When a surface Ge atom (bonded to H and 2 Ge, and to Al of the adsorbate; 0.2 Å above the adsorbate-free surface's top heavy atom) beside reacted AlEt3 (split into C4H10Al (on Ge) and C2H5 (on Si)) on Si0.5Ge0.5(100)-(2×1):H with one H per dimer atom (θ = 0.82 nm⁻²) is calculated with r²SCAN+rVV10 (remark: one random arrangement of the alloy; other products may be lower), the bond distance R(Ge–H) is 1.55 Å, the minimum Ge–Ge bond length is 2.44 Å, the longest Ge-Ge bond distance is 2.45 Å and the bond length between surface Ge and adsorbate Al is 2.48 Å.